r2SCAN, static, by perturbation theory run on K4BaSi3O9 [Ama2] finished: largest static nonlinear optical coefficient d for parallel polarisations = 0.61 pm/V, static Kurtz–Perry effective NLO coefficient d_KP = 0.26 pm/V
r2SCAN, static, by perturbation theory run on KLiSi2O5 [P21] finished: largest static nonlinear optical coefficient d for parallel polarisations = 0.23 pm/V, static Kurtz–Perry effective NLO coefficient d_KP = 0.16 pm/V
the static χ⁽²⁾, static, by perturbation theory run on stibioclaudetite (SbAsO3) [P21/c] finished: largest static nonlinear optical coefficient d for parallel polarisations = 0.00 pm/V, static Kurtz–Perry effective NLO coefficient d_KP = 0.00 pm/V
r2SCAN, static, by perturbation theory run on Tl4GeS4 [Cc] finished: largest static nonlinear optical coefficient d for parallel polarisations = 25.03 pm/V, static Kurtz–Perry effective NLO coefficient d_KP = 12.78 pm/V
the static χ⁽²⁾, static, by perturbation theory run on scheelite-type ZrGeO4 finished: largest static nonlinear optical coefficient d for parallel polarisations = 0.00 pm/V, static Kurtz–Perry effective NLO coefficient d_KP = 0.00 pm/V
the static χ⁽²⁾, static, by perturbation theory run on KH2Cl3 [Pmmn] finished: largest static nonlinear optical coefficient d for parallel polarisations = 0.00 pm/V, static Kurtz–Perry effective NLO coefficient d_KP = 0.00 pm/V
r2SCAN, static, by perturbation theory run on Y2(CO3)2(SO4) [P21212] finished: largest static nonlinear optical coefficient d for parallel polarisations = 1.01 pm/V, static Kurtz–Perry effective NLO coefficient d_KP = 0.74 pm/V
r2SCAN, static, by perturbation theory run on hexagonal LiBH4 finished: largest static nonlinear optical coefficient d for parallel polarisations = 0.11 pm/V, static Kurtz–Perry effective NLO coefficient d_KP = 0.10 pm/V
r2SCAN, static, by perturbation theory run on ZnN2H4Te [P21] finished: largest static nonlinear optical coefficient d for parallel polarisations = 7.08 pm/V, static Kurtz–Perry effective NLO coefficient d_KP = 4.72 pm/V
the static χ⁽²⁾, static, by perturbation theory run on AgZnPO4 [P21/c] finished: largest static nonlinear optical coefficient d for parallel polarisations = 0.00 pm/V, static Kurtz–Perry effective NLO coefficient d_KP = 0.00 pm/V
r2SCAN, static, by perturbation theory run on Ba2Y3Si2O8F5 [Pba2] finished: largest static nonlinear optical coefficient d for parallel polarisations = 0.88 pm/V, static Kurtz–Perry effective NLO coefficient d_KP = 0.47 pm/V
r2SCAN, static, by perturbation theory run on BaS3 [P21212] finished: largest static nonlinear optical coefficient d for parallel polarisations = 2.90 pm/V, static Kurtz–Perry effective NLO coefficient d_KP = 2.12 pm/V